AgIn3P2Te2 (P-4m2), (001) surface; r²SCAN+rVV10 (remark: may be polar); specific surface energy: 0.91 J/m2
Li1 Pt3 Sc4(213) surface (I4/mmm, #139); DFT (r2SCAN); specific surface energy: 1.46 J/m2